Simulation summary

Within PBEsol, the RuIrGeSi(110) surface (space group P4mm) (film 8.2 angstroms in thickness) is found to have a workfunction of 5.0 eV.